MnAl2I2Br6 (C2/m) | r²SCAN+U+rVV10 | volume: 33.8 Å³/atom
FeZn7 (Fm-3m, #225) | r2SCAN | volume: 13.6 Å³/atom
Y2Ti4Zn3N3 (C2/c, #15) | r2SCAN | volume: 14.4 Å³/atom
MgVP2O7 (P-1, #2) | r²SCAN+U | volume: 10.9 Å³/atom